First-principles data

Within LDA, Ta₁₂SnGeSi₂ in Fm3̄ (remark: doubtful: it includes the strain energy of another functional's geometry) is found to have a mixing enthalpy with respect to Pm3̄ Ta₆GeSi and Pm3̄ Ta₆SnSi of -7.998 meV per atom.